Calculated properties

Formula; Space group; System; Method; Remark; O 1s binding energy minus its site-averaged value in the defect-free lattice [eV]; Initial-state O 1s binding-energy shift with respect to the O site average in the pristine crystal [eV]; Final-state term of the O 1s CLS (referenced to the mean of all O sites in the defect-free bulk) [eV]
InGaZnO4; No. 10; Si–O defect pair (Si_Ga–O_i), Ga and Zn ordered in rows, charge -1, on the O site with 2 Ga at 1.89 to 1.90 Å and 2 Zn at 1.99 to 2.34 Å, atom: O with 1 Si at 1.66 Å and 2 Zn at 1.93 to 2.09 Å, part of the defect; r²SCAN ΔSCF; such values missed their lab check; -0.84; -1.27; 0.43